Compound & Space group & System & Method & Total net spin on nitrogen atoms [electrons] & Total net spin on oxygen atoms [electrons] & Total net spin on silicon atoms [electrons] \\
\hline
Si2N2O & Cmc21 & O on N's site next to a vacancy of Si, charge -2, spin 1/2, about C1 symmetry & HSE06 & 0.96 & 0.01 & 0.03 \\